Simulation summary

* C_O point defect close to the interface of amorphous Al₂O₃ on amorphous InGaZnO₄, at a depth of 0.1 Å in amorphous InGaZnO₄ from interface 2: TASK (remark: one site in one model; shallow levels aren't counted; includes a wider rearrangement of the stack; its depth differs with its charge) stable charge with the Fermi level at the VBM of amorphous InGaZnO4 6 e, stable charge with the Fermi level at the CBM of amorphous InGaZnO4 0.00 e